Computed values

Crystal, Symmetry, Case, Theory, Calculated band gap [eV], observed
D019 Fe3Ga, P63/mmc, -1.5% biaxial strain in the (0001) plane, PBEsol+DMFT, 0.00, -
orthorhombic GaSc2Sb, Cmcm, -2.4% uniaxial strain along [001], HSE06, 0.00, -
monoclinic ordered Hg0.5Zn0.5Se, Cm, -, r2SCAN, 0.26, -
monoclinic InCd2NaS4, Cm, -, r2SCAN, 1.65, -
tetragonal NiFe2W, P4/mmm, -1.6% biaxial strain in the (001) plane, PBEsol, 0.00, -
tetragonal As2S2Te, I4/mmm, -, HSE06, 0.00, -
hexagonal strontium stannate (SrSnO3), P63mc, at 15 GPa, HSE06, 4.58, SrSnO3 (Pnma) at ambient pressure: band gap = 4.0 eV (approximate value)
tetragonal UAsTe, P4/nmm, -, PBEsol+SOC, 0.00, "UAsTe (UGeTe type, I4/mmm): band gap = 0 eV (metallic, no gap)"